Calculated properties

| Compound | Symmetry | Case | Method | Remark | Result | experiment |
|---|---|---|---|---|---|---|
| amorphous 1:2:1 indium-gallium-zinc oxide | - | O atom (bonded to 2 In and 1 Ga; 2.86 Å from the defect) at an O vacancy holding two H (charge +2; as one H on metal and a hydroxyl; the missing O was bonded to 2 In, 1 Ga and 1 Zn; nearest metals Zn at 2.0 Å, Ga at 2.1 Å, In at 2.5 Å, In at 2.9 Å and Ga at 3.2 Å) | DFT-r2SCAN | not checked against measurements; a learned potential made the glass; without the cell's charged background, about 0.2 eV higher per unit of positive charge; with the core hole its sign may differ | O 1s binding energy shift without final-state effects, relative to the O average in the defect-free film -0.45 eV; initial-state O 1s core-level binding energy shift relative to the same atom in the defect-free structure 0.10 eV | - |
| amorphous 2:1:2 indium-gallium-zinc oxide | - | O atom (bonded to 1 In, 1 Ga and 2 Zn at 1.94 to 2.22 Å), defect-free, quenched sample 1 | HSE06 on r2SCAN geometries | such values missed their lab check; a learned potential made the glass | nuclear quadrupole coupling constant C_Q of ¹⁷O -2.14 MHz | - |
| the gas-phase reaction HfCp2Cl2 + B(OH)(OSiH3)2 → Hf(OB(OSiH3)2)CpCl2 + CpH | - | second reactant: a molecular model of boron's hydroxyl; surface modeled: silica | PBE0-D3(BJ)//ωB97X-D3(BJ) | not checked against measurements; part of the path wasn't followed, so the barrier may be higher | 298 K activation enthalpy for the singlet channel measured from the separated-reactant asymptote 64.5 kJ/mol | - |
| Al- and Ta-codoped o-ZrO₂ (Pca2₁), Al at 3.12% and Ta at 3.12% of the cation sublattice | - | stress-free, one quasi-random Zr30AlTaO64 cell | DFT-HSE06 | - | mean static dielectric constant at fixed strain 25.5; static k value along the long a-axis at fixed strain 20.9; ε_22(0), electronic plus ionic, at fixed strain 27.7; static dielectric constant along the polar c axis at fixed strain 27.9 | - |
| CoSi | P213 | (110) surface, outer planes as cut: CoSi/Si/Si/CoSi at depths of 0.0/0.6/1.0/1.6 Å | r2SCAN+rVV10//rev-vdW-DF2 | not checked against measurements | workfunction 4.85 eV | CoSi (P213): work function 4.87 eV (polycrystal) |
| gaseous BCl2(OEt) | - | name: dichloro(ethoxy)borane | B2GP-PLYP-D3(BJ)//ωB97X-D3(BJ) | not checked against measurements; the ion is at best metastable; a dipole-bound anion wouldn't show in this basis | adiabatic electron affinity -0.35 eV | - |
| gas-phase reaction ReO3(NEtMe) → ReO3 + NEtMe | - | - | r2SCAN-D4//PBE0-D3(BJ) | not checked against measurements | BDE at 298 K 349.2 kJ/mol | - |
| free pair of neutral technetium and palladium atoms | - | lowest electronic state found, spin-unrestricted | scalar-relativistic r2SCAN | - | net number of unpaired electrons at 1.4 Å 1; net number of unpaired electrons at 1.5 Å 1; net number of unpaired electrons at 1.6 Å 3; net number of unpaired electrons at 1.8 Å 5; net number of unpaired electrons at 2 Å 5; net number of unpaired electrons at 2.2 Å 5 | - |
| amorphous InGaZnO₄ | - | O atom (neighbours Ga at 1.87 Å (which has 4 O), Ga at 1.87 Å (4 O), In at 2.11 Å (5 O); 2.53 Å from the defect) at an O vacancy holding one H (charge +1; as H on metal; the missing O was bonded to 3 In and 1 Ga; nearest metals In at 2.1 Å, In at 2.2 Å, Ga at 2.3 Å, In at 2.3 Å and Ga at 3.3 Å) | DFT-r2SCAN | such values missed their lab check; a learned potential made the glass | nuclear quadrupole coupling constant C_Q of ¹⁷O 6.33 MHz; quadrupole asymmetry parameter η 0.10 | - |
| H_O in a-InZnO (In:Zn = 5:1) | - | mean over sites | DFT-r2SCAN | a learned potential made the glass; not checked against measurements; only 10 of 21 sites gave a value; in r2SCAN it would probably ionise first at most sites | minimum single-hop migration barrier of H among metal sites, q = +1 1.53 eV | - |
| wurtzite gallium(III) nitride | - | oxygen dopant on a nitrogen site paired with an aluminum dopant on a gallium site, charge +1 | DFT-r2SCAN | such values missed their lab check | defect-induced change in the 1s binding energy of one nitrogen atom 2.3 Å from the center of the defect (initial-state model, relative to the perfect crystal) 0.22 eV; initial-state N 1s core-level binding-energy shift relative to the perfect crystal, averaged over 2 atoms 2.4 Å from the defect center 0.21 eV; defect-induced change in the 1s binding energy of one nitrogen atom 3.0 Å from the center of the defect (initial-state model, relative to the perfect crystal) 0.47 eV; defect-induced change in the 1s binding energy of one nitrogen atom 3.3 Å from the center of the defect (initial-state model, relative to the perfect crystal) 0.49 eV; initial-state N 1s core-level binding-energy shift relative to the perfect crystal, averaged over 2 atoms 3.8 Å from the defect center 0.52 eV; initial-state N 1s core-level binding-energy shift relative to the perfect crystal, averaged over 2 atoms 4.1 Å from the defect center 0.51 eV | - |
| anatase TiO2 with 3 Te for Ti in 8 formula units | - | one quasi-random cell, stress-free, space group P1, the ideal anatase cell's axes a ≤ b, single domain at 0 K and fixed strain | r2SCAN+rVV10 with PBEsol's Born charges and ε∞ | this method missed its lab check; the anatase cell is partly reconstructed; the cell is polar, so this may be a frozen ferroelectric's response | effective k value along c over ±1 MV/cm 48.7; field-induced polarisation along c at 1 MV/cm, stiffer sense 4.03 μC/cm²; energy storage density at 1 MV/cm in the stiffer direction along the c axis 1.97 J/cm³; field-induced polarisation along c at 1 MV/cm, softer sense 4.42 μC/cm²; stored energy density W at E = 1 MV/cm (E ∥ c, softer sense) 2.26 J/cm³ | - |
| otherwise clean GaAs(110) | - | reaction H* + H* → H2(g) (recombinative desorption) at two top atoms that surface each other across a trough (Ga-H and As-H), 1.35 nm² cell | r2SCAN+rVV10 | - | ZPE correction to the barrier -0.10 eV; ZPE(separated products) − ZPE(initial state) -0.11 eV | - |
| amorphous Al₂O₃/amorphous In₃GaZn₂O₈ heterostructure | - | Al atom (bonded to 4 O at 1.69 to 1.99 Å; 3.2 Å from the defect's centre; 1.2 Å into the amorphous Al2O3 from the interface) at an O vacancy with added 2 H (charge +4; 0.3 Å into the amorphous In3GaZn2O8 from the interface) in a stack | HSE06 ΔSCF | atoms' shifts narrowly missed their lab check; one small model of the interface; includes a wider rearrangement of the stack; the passivant doesn't stay bonded at the defect; a lower structure may be missing; the frozen core made Al's shifts 12% off in test molecules | ΔE_B(Al 2p) referenced to the average line position inside the a-Al₂O₃ layer without the defect 1.30 eV | - |
| O interstitial in amorphous Ga₂O₃ | - | at a site where it rests at charge 0 as a peroxide ion, with O bonded to Ga at 2.07 Å, Ga at 2.08 Å, and O bonded to Ga at 1.92 Å, Ga at 1.96 Å, Fermi level at the conduction band minimum, against ½O2 | DFT-HSE06 | a learned potential made the glass; not checked against measurements, and a related check on crystals missed; a single hole may be bound too weakly; one site in one model | E_f (q = -1) -0.34 eV | - |
| alpha-quartz silicon dioxide | P3₂21, #154 | scandium dopant on a silicon site, in its lowest form at each charge | DFT-HSE06 | the supercell may bias an open shell's anisotropy; not checked against measurements | slope of the defect formation energy versus biaxial strain in the (001) plane (tensile positive) for charge state 0 -96 meV/%; rate of change of the formation energy with uniaxial-stress tensile strain along [100], q = 0, lowest value over orientations -71 meV/%; rate of change of the formation energy with uniaxial-stress tensile strain along [100], q = 0, highest value over orientations 4 meV/% | - |
| amorphous Ta2O5 with 4.7 OH per nm² | - | MoCl5 adsorbed on a full inhibitor layer of acetylacetone (enol) (bound by Hacac + OH* → C5H7O2* + H2O; 3.1 per nm²), less one molecule per cell,, 1.27 nm² cell, gas at 10 Pa | transition-state theory on r2SCAN+rVV10 | not checked against measurements; one patch of a glass that a learned potential made; the slab has a lower form; with estimated vibrations | log10 of the equilibrium fractional coverage by the intact molecule at 400 °C, ignoring reactions -2.7 | - |
| formation of the InH₂(AsH₃)⁺/H⁻ ion pair in electron collisions with free InH₃(AsH₃) molecules | - | - | ωB97M-V//ωB97X-D3(BJ) | not checked against measurements | reaction threshold energy from thermochemistry at 0 K 8.22 eV | - |
| diamond cubic silicon | Fd3̄m, #227 | substitutional cadmium atom, in its lowest form at each charge | DFT-r2SCAN | the spin is unsure | charge-state transition level (0/+) referenced to the VBM 0.05 eV; pressure coefficient of the (+1/0) transition level relative to the valence band maximum -4 meV/GPa; linear pressure coefficient of E_CBM − ε(+1/0) -13 meV/GPa | - |
| an isolated pair of neutral H and Pd atoms | - | lowest electronic state found, relative to the separate atoms | scalar-relativistic PBE0 | not checked against measurements | pair interaction energy at an interatomic distance of 0.25 Å 602.8 eV; pair interaction energy at an interatomic distance of 0.3 Å 412.8 eV; pair interaction energy at an interatomic distance of 0.35 Å 288.9 eV; pair interaction energy at an interatomic distance of 0.4 Å 204.4 eV; pair interaction energy at an interatomic distance of 0.45 Å 145.9 eV; pair interaction energy at an interatomic distance of 0.5 Å 105.0 eV | - |
| layered hexagonal (held flat) AlN with B on 8.33% of the cation sites, with the dopants filling whole columns along c | - | stress-free, Al44B4N48 cell | r2SCAN+rVV10 | not checked against measurements | relative energy (wurtzite phase = 0) 319.6 meV per formula unit | - |
| h-BN-like AlN with 16.7% In substitution on the cation sublattice, layers constrained to be planar | - | clamped to the wurtzite phase's (0001) plane at 0% biaxial strain, one quasi-random Al40In8N48 cell | HSE06 on r2SCAN+rVV10 geometries | this method missed its lab check | calculated energy band gap (counting any defect levels) 3.68 eV | - |
| the reaction cyclo[C(CH2CH3)CH2CH2CH2CH2CH2]* → cyclo[C(CH2CH3)CH2CH2CH2CH2CH]* + H* on Mo(321) | - | - | optB88-vdW//rev-vdW-DF2 | not checked against measurements | energy change of the surface reaction, each species adsorbed on its own -0.72 eV | - |
| fluorinated m-HfO₂(1̄11) with 18.3 F/nm² | - | reaction Hf* + 4 F* + NH3(g) → Hf vacancy + HfF3(NH2)(g) + HF(g) at a top Hf atom (originally bonded to already come out onto the surface, 6.3 Å from its site, and has 6 F), in a rebuilt form of the surface, 1.31 nm² cell | RPBE//r2SCAN+rVV10 | r2SCAN+rVV10 missed its lab check on which materials etch; the surface has many rebuilt forms, and lower ones may exist; the surface is metastable, as it has a lower form | overall reaction energy, normalised to the number of atoms removed 2.23 eV | - |
| a free-standing (111) film of 4 cation layers cut from polar orthorhombic (Pca21) ZrO2 | - | polar axis c, with 4 H2O taken up on each face and 1 × (H⁺ taken off on the positive face and H⁺ added on the negative face) per 46 Å² cell | r2SCAN+rVV10 | not checked against measurements; some molecules are loosely bound and turn easily; sensitive to the arrangement of H; the k-mesh can miss a band edge | χ (bulk CBM, P⁺ surface) 1.89 eV; EA (bulk band edge, negative polar face) 1.10 eV | - |
| SiF2I2 adsorbed on Si-terminated IrSi(011) (axes b < a < c) | - | - | r2SCAN+rVV10//rev-vdW-DF2 | the same calculation in rev-vdW-DF2 missed its lab check | adsorbate binding energy (negative = attractive) -0.71 eV; formation energy relative to HF(g), SiH₄(g), HI(g) and H₂(g) -4.70 eV | - |
| chd adsorbed on Si-terminated hexagonal MoSi2(10-11) | - | chd: 1,3-cyclohexadiene | optB88-vdW//rev-vdW-DF2 | the same calculation in rev-vdW-DF2 missed its lab check on binding energies | harmonic ΔG_ads at 200 °C, 10 Pa -0.09 eV; harmonic ΔG_ads at 300 °C, 10 Pa 0.19 eV; harmonic ΔG_ads at 400 °C, 10 Pa 0.46 eV | - |
| MgAl2O4 spinel | Fd-3m | interstitial B, in the growth that favours it most, with chemical potentials relative to the elements of -0.02 eV for B | r2SCAN with HSE06 band edges | a lower state may be missing; not checked against measurements | E_form at the VBM (q = +2) -2.51 eV; E_form at the VBM (q = +1) 1.86 eV; E_form at the VBM (q = 0) 7.14 eV; E_form at the VBM (q = -1) 12.99 eV; E_form at the VBM (q = -2) 19.94 eV | - |
| reaction Ru(C2H5)Cp(CO)* → RuCp(CO)* + C2H5* on Ru(0001) | - | - | rev-vdW-DF2 | this method missed its lab check | E_a from the adsorbed reactant 0.31 eV | - |
| BaPd | Cmcm, #63 | r2SCAN structure, axes a < c < b | DFT-HSE06 | this method found a gap on its coarse mesh, which may be false | ρλ along the a axis at constant λ 157 ×10⁻¹⁶ Ω m²; ρ₀λ product along b (constant mean free path approximation) 132 ×10⁻¹⁶ Ω m²; c-axis ρ₀λ figure of merit in the constant-mean-free-path approximation 63.6 ×10⁻¹⁶ Ω m²; ρ·λ (constant-MFP model, with ρ taken as 3/Tr σ) 101 ×10⁻¹⁶ Ω m² | - |
| a free-standing (201) film of 7 cation layers cut from antipolar orthorhombic (Pbca) Hf0.5Zr0.5O2 | - | indexed on a 10.0 × 5.2 × 5.1 Å cell, Hf and Zr in alternate planes, bare | r2SCAN+rVV10 | not checked against measurements | γ_surf (mean of both faces) 1.86 J/m²; excess energy over the monoclinic bulk crystal (space group P21/c) 639.7 meV per cation; bulk energy of the parent phase with respect to monoclinic P21/c bulk 21.6 meV per cation; magnitude of the vacuum-level step across the film 0.04 eV | - |
| RuAl | Pm-3m | in biaxial tension in (111), equal strains in the plane, free along its normal | DFT-r2SCAN | run without spin, though a magnetic state lies lower at the highest stress; past the first instability in r2SCAN | mean in-plane true stress σ_∥ (biaxial ε = 10%) 30.4 GPa; mean in-plane true stress σ_∥ (biaxial ε = 12%) 33.3 GPa; mean in-plane true stress σ_∥ (biaxial ε = 14%) 35.3 GPa; mean in-plane true stress σ_∥ (biaxial ε = 16%) 36.5 GPa; mean in-plane true stress σ_∥ (biaxial ε = 18%) 37.1 GPa; mean in-plane true stress σ_∥ (biaxial ε = 20%) 37.2 GPa | - |